[transition-state theory on HSE06-D3(BJ)//r2SCAN+rVV10] a-SiO2 with an OH site density of 4.1 sites/nm², bis(cyclopentadienyl)ruthenium adsorbed on a full inhibitor layer of butylphosphonic acid (bound by BuPO3H2 + OH* → PC4H10O3* + H2O; 3.4 per nm²), 1.45 nm² cell (remark: not checked against measurements; one patch of a glass that a learned potential made; the slab has a lower form; with estimated vibrations): Arrhenius activation energy Ea,des for desorption of the intact molecule, T = 250 °C = 0.69 eV, log10 k_des (k_des in s⁻¹) for desorption of the intact molecule at 150 °C = 8.1, log10 k_des (k_des in s⁻¹) for desorption of the intact molecule at 250 °C = 9.7, log10 k_des (k_des in s⁻¹) for desorption of the intact molecule at 350 °C = 10.7